rev-vdW-DF2 run on adsorbed SiH3F on the silicon-terminated (210) surface of HfSi (indexed with b < c < a) finished: shortest Si–Hf bond length between adsorbate and surface = 2.80 Å, minimum Si(ads)-Si(surf) bond distance = 2.87 Å, shortest H–Hf bond length between adsorbate and surface = 1.97 Å, intramolecular F–Si bond length of the adsorbed species = 1.63 Å, max. Si-H bond length (adsorbate) = 1.64 Å